Calculated properties

According to hybrid DFT (HSE06), Sr3CaRuN4 [P1] (remark: doubtful: the cell and its end members may not have kept one structure) has a ΔH_mix relative to Ca4RuN4 (P-1) and Sr4RuN4 (P-1) of 6.775 meV atom⁻¹.